Computed values

We ran SCAN0 on the Zn_Cd[0] defect (site 3 of 4) in monoclinic MgCd4Zn3S8 (Cm, no. 8) (32-atom supercell) and found that its calculated widest gap near the Fermi level is 3.609 eV and its calculated gap between filled and empty levels is 3.609 eV.